First-principles data

α-quartz SiO2 [P3221], F on O's site next to F on O's site, in its lowest form at each charge / DFT-HSE06 (remark: it may have changed its form; not checked against measurements) / formation energy at +2% (001) biaxial strain relative to the unstrained crystal, q = 0 -55 meV
hafnon (HfSiO₄), Si_Hf center, in its lowest form at each charge / DFT-HSE06 (remark: the supercell may bias an open shell's anisotropy; it may have changed its form; not checked against measurements) / ΔE_form (+2% biaxial strain, (001) plane, q = -1, E_F at VBM) -268 meV